First-principles data

DFT-HSE06 run on interstitial H close to the interface of a nitrided SiO2 layer on 4H-SiC(11-20), 0.2 Å into the 4H-SiC from interface 1, bonded to 1 N at charge +1, bonded to 1 Si at charge -1 (remark: one site in one model; this method missed its lab check) finished: isotropic H-1 hyperfine coupling of the atom with the most spin (charge state 0) = 1158.9 MHz
DFT-HSE06 run on H interstitial defect near the SiO2–GaN(1-100) interface, 5.3 Å into the GaN from interface 1, bonded to 1 N at charge +1, bonded to 3 Ga at charge -1 (remark: one site in one model; this method missed its lab check) finished: isotropic H-1 hyperfine coupling of the atom with the most spin (charge state 0) = 1176.7 MHz